gaseous Zn(NH2)2, name: diamidozinc / binary-encounter-Bethe (BEB) theory on Hartree-Fock orbitals with an ωB97M-V threshold (remark: this method missed its lab check) / peak total electron-impact ionization cross section 8.04 Å²
Ga-Zn-O in the amorphous phase (Ga:Zn at. ratio 1:2), Zn atom (bonded to 3 O and 1 H; to 4 O without the defect; 1.68 Å from the defect) at interstitial H (charge -1; as H on metal; nearest metals Zn at 1.6 Å, Zn at 1.7 Å, Zn at 2.9 Å, Zn at 3.1 Å and Ga at 3.2 Å) / r2SCAN (remark: not checked against measurements; a learned potential made the glass; usually not the lowest form at this charge; without the cell's charged background, about 0.2 eV higher per unit of positive charge; with the core hole its sign may differ) / initial-state Zn 1s binding-energy shift (relative to its element's mean in the defect-free film) -0.17 eV / initial-state Zn 1s binding-energy shift (relative to the same atom without the defect) 0.01 eV
bare m-WO3(001) surface, ordered monolayer of the carboxylic acid C8H8O2 (R-COOH → RCOO* + H*, R = benzyl, H* on a surface anion) / optB88-vdW on rev-vdW-DF2 geometries (remark: not checked against measurements; a small difference, which magnifies errors; at one density or more, protons moved, so the layer isn't quite the equation's product) / reaction energy per added molecule (on going from 1.84 to 3.69 per nm², negative if favourable) -2.0 eV
orthorhombic IrSi (Pnma), freestanding 1.66-nm-thick (101)-oriented thin film, 24 atomic layers, both faces Ir-terminated and cut 0.21 Å above the next Si layer, 300 K, current along [010] / r2SCAN (remark: not checked against measurements; magnetic here, unlike the bulk, perhaps spuriously; functionals differ widely on its moments) / ballistic conductance per width 13.3 G₀/nm / ballistic conductance per cross-sectional area 0.618 ×10¹⁵ S/m² / ratio to the bulk's ballistic conductance per area 0.908 / ratio to the bulk's conductivity (at the same constant relaxation time) 0.741 / share of the ballistic conductance in the majority spin channel 54 %
ScF3(100) at its fivefold site, ligand transfer F* + Al(C2H5)3 → C2H5* + AlF(C2H5)2, which hands C2H5 to a top Sc atom (originally bonded to 5 F), 1.62 nm² cell / RPBE//r2SCAN+rVV10 (remark: r2SCAN+rVV10 missed its lab check on barriers; no saddle was found; the product has a lower form) / activation barrier (from the adsorbed state) 1.78 eV
CH4 adsorbed on Al/Cu-terminated θ-CuAl2 (101) slab / rev-vdW-DF2 (remark: this method missed its lab check on binding energies) / harmonic free energy of adsorption at 10 Pa (200 °C) 0.65 eV / harmonic free energy of adsorption at 10 Pa (300 °C) 0.80 eV / harmonic free energy of adsorption at 10 Pa (400 °C) 0.94 eV
interstitial O near the interface of SiO2 on 4H-SiC(11-20), 7.4 Å into the 4H-SiC from interface 2, bonded to 1 C + 2 Si at charge +2, bonded to 4 Si at charge -2 / HSE06 (remark: one site in one model; one charge is only metastable; this method missed its lab check; includes rebonding) / vertical level above valence band of 4H-SiC (charge +2 to +1) 0.24 eV / relaxation energy after the vertical transition (charge +2 to +1) 0.53 eV / mass-weighted displacement ΔQ between the charge states (+2/+1) 13.9 amu^½ Å
intermediate formed when Mo(CH3)2Cl2 undergoes gas-phase ligand exchange with Al(CH3)3 to yield Mo(CH3)3Cl and Al(CH3)2Cl, triplet, with both the old and the new bonds / ωB97X-D3(BJ) / Mo-Cl distance (bond that the reaction breaks) 2.53 Å / Mo-Cl Mayer bond order (bond that the reaction breaks) 0.54 / Al-C distance (bond that the reaction breaks) 2.19 Å / Al-C Mayer bond order (bond that the reaction breaks) 0.44 / Mo-C distance (bond that the reaction forms) 2.21 Å / Mo-C Mayer bond order (bond that the reaction forms) 0.77
amorphous SiO2 surface carrying 4.1 × 10¹⁴ OH/cm², loss peak (mostly the O-H stretch of weakly hydrogen-bonded OH bonded to Si) in the infrared difference spectrum (after less before, reacting groups only, field normal to the surface, 20 cm-1 line width) of the step O-H* + (O)2MoCl3* → (O)3MoCl2* + HCl (earlier: MoCl5 binds at O-H and loses Cl as HCl, then the grafted group loses Cl as HCl to another O-H), 1.5 nm² cell / r2SCAN+rVV10 (remark: not checked against measurements; one small patch, and a learned potential made the glass; noisy force constants; the product may have lower forms) / infrared intensity lost (per cell, as that of one line of the same height) 54 km/mol
gas-phase ligand exchange Rh(C2H4)2(acac) + SiH2Cl2 → Rh(C2H4)2Cl + SiH2ClOC(CH3)(CHC(CH3)(O)), acac: acetylacetonate / ωB97X-D3(BJ) / Rh-O distance (reacting bond in the first reactant) 2.05 Å / Rh-O Mayer bond order (reacting bond in the first reactant) 0.72 / Hirshfeld charge on the Rh in the first reactant 0.36 e / Si-Cl distance (reacting bond in the second reactant) 2.04 Å / Si-Cl Mayer bond order (reacting bond in the second reactant) 1.18 / Hirshfeld charge on the Si in the second reactant 0.35 e
CdTe (F-43m) with As on 1.56% of the Te sites (2.3×10²⁰ cm⁻³), periodic array of neutral dopants, at the undoped r2SCAN+rVV10 lattice, no spin-orbit coupling / TASK on r2SCAN geometries (remark: the same calculation in HSE06 missed its lab check) / rise of the absorption edge (undoped host with as many holes in rigid bands) 0.161 eV / optical effective mass (undoped host with as many holes in rigid bands) 0.604 m_e / unscreened plasma energy (undoped host with as many holes in rigid bands) 0.718 eV
splitting of SiH3CH3* into CH3* and SiH3* on the silicon-terminated (110) face of Mo3Si already carrying 7.4 adsorbed bromine atoms per square nanometer, 1.35 nm² cell / optB88-vdW//rev-vdW-DF2 (remark: the same calculation in rev-vdW-DF2 missed its lab check on clean surfaces' barriers; it binds differently on the clean surface) / energy of the transition state less that on the clean surface, both relative to the gas 1.58 eV
orthorhombic NiSi (Pnma), random distribution of Ru on the Ni sublattice, 6.2 per 100 lattice sites, or 12% of the Ni sites, atoms at rest, averaged over directions / LDA + Kubo-Greenwood on PBEsol geometries (remark: a cell changed shape, which a film might not allow) / residual resistivity 84.0 μΩ cm / residual resistivity per defect concentration 13 μΩ cm per % of sites
aminated monoclinic HfO2(001), with 3.8 bridging NH2 and 3.8 bridging OH per nm², O atom (bonded to H and C, and to Hf of the surface; accepting an H bond from N, donating an H bond to O) of intact adsorbed MeOH, coverage 0.95 per nm² / HSE06 ΔSCF on r2SCAN+rVV10 geometries (remark: its lab check passed, but had no case like this; the surface is metastable, as it has a lower form) / core-level O 1s binding energy (from the vacuum level of the adsorbate-free surface, calibrated to one measured line) 538.16 eV / core-level O 1s binding-energy shift (relative to the substrate's own line) 3.47 eV
hydroxyl-terminated α-Al2O3(0001) at a bridging OH coverage of 15.3 nm⁻², C atom (in C4FeO4; bonded to O and Fe; C-O 1.15 Å, C-Fe 1.79 Å; one of 2 alike) of the adsorbed product of the step Fe(CO)5 → Fe(CO)4* + CO, coverage 0.73 per nm² / r2SCAN ΔSCF on r2SCAN+rVV10 geometries (remark: not checked against measurements; the product may have lower forms; less sure, as electrons probably drifted into a level that the hole pulls down) / core-level C 1s binding-energy shift (relative to C bonded to O and Fe in gaseous Fe(CO)5, a mean over 5 such atoms) -2.18 eV / final-state (screening) part of the C 1s shift (relative to C bonded to O and Fe in gaseous Fe(CO)5, a mean over 5 such atoms) -0.93 eV
adsorbate-free Pt (111) facet, C atom (bonded to O and 2 C, and to Pt of the surface) of intact adsorbed acetylacetone (enol), coverage 0.94 per nm² / RPBE ΔSCF on r2SCAN+rVV10 geometries (remark: not checked against measurements) / core-level C 1s binding-energy shift (relative to C bonded to O and 2 C in gaseous Hacac, 1.25, 1.43 and 1.50 Å from its heavy neighbours, after adding the adsorbate-free surface's work function) -1.78 eV
elementary step Rh(acac)(CO)2* → Rh(acac)(CO)* + CO* on the rhodium (211) surface predosed with 7.9 O per nm², 1.78 nm² cell, acac: acetylacetonate / RPBE//rev-vdW-DF2 / energy of the transition state relative to the gas-phase reactant 2.41 eV
layered hexagonal (held flat) GaN with Zn on 4.17% of the cation sites and Sn on 4.17% of the cation sites, stress-free, one quasi-random Ga44Zn2Sn2N48 cell / r2SCAN+rVV10 / effective coordination number of Ga 3.5 / mean bond length of Ga 1.935 Å / effective coordination number of Zn 3.3 / mean bond length of Zn 1.992 Å / effective coordination number of Sn 4.4 / mean bond length of Sn 2.076 Å
Si0.5Ge0.5(100)-(2×1), with one H on each dimer atom, then modified (added O: 6.5 per nm²), recoil ejection of O from the surface, kick along the outward normal to the O atom, which has 1 O-Ge and 1 O-Si bonds to the surface and lies 1.23 Å below the highest atom, 1.22 nm² cell at 0 K / HSE06 on r2SCAN geometries (remark: not checked against measurements) / frozen-atom removal energy (to take neutral O far away with every atom frozen) 7.75 eV
amorphous mixed oxide of indium, gallium and zinc in the atomic proportions 5:1:6, O atom (bonded to 3 In at 2.05 to 2.16 Å), defect-free, quenched sample 5 / HSE06 on r2SCAN geometries (remark: such values missed their lab check; a learned potential made the glass) / quadrupole coupling C_Q of ¹⁷O 5.95 MHz
CHOH adsorbed on Mo(321) with a precoverage of 3.0 (CH3)3CN nm⁻², 1.67 nm² cell / optB88-vdW//rev-vdW-DF2 (remark: the same calculation in rev-vdW-DF2 missed its lab check on clean surfaces; the layer rearranges into a lower form than its reference; the search may have missed a lower arrangement of the layer) / formation energy (against CH4(g), H2O(g) and H2(g)) 1.23 eV
cubic HfC (Fm-3m), in shear on (111) along [11-2], other stresses relaxed / RPBE (remark: not checked against measurements; in r2SCAN an instability sets in before the peak) / engineering shear strain at the peak stress 42 %
In-Zn-O in the amorphous phase (In:Zn at. ratio 2:1), O atom (bonded to 3 In and 1 Zn; 3.77 Å from the defect) at an O vacancy holding one H (charge -1; as H on metal; the missing O was bonded to 2 In and 1 Zn; nearest metals In at 1.4 Å, In at 2.0 Å, Zn at 3.1 Å, Zn at 3.2 Å and In at 3.7 Å) / r2SCAN (remark: not checked against measurements; a learned potential made the glass; metals trap two of the electrons, and in HSE06 such forms are almost never as stable as charge +1; includes a lasting rearrangement of the glass; without the cell's charged background, about 0.2 eV higher per unit of positive charge; with the core hole its sign may differ) / initial-state O 1s binding-energy shift (relative to its element's mean in the defect-free film) 0.16 eV / initial-state O 1s binding-energy shift (relative to the same atom without the defect) -0.01 eV
O-deficient site (V_O) with added S close to the a-HfO2/a-In3GaZn2O8 interface, 0.1 Å into the amorphous HfO2 from interface 1 / TASK (remark: one site in one model; one charge is only metastable; the glass itself may hold the carrier; the defect moves or rebonds away from this site; includes a wider rearrangement of the stack; its depth differs with its charge; the same calculation in HSE06 missed its lab check) / transition level above valence band of amorphous In3GaZn2O8 (+5/+4) -0.33 eV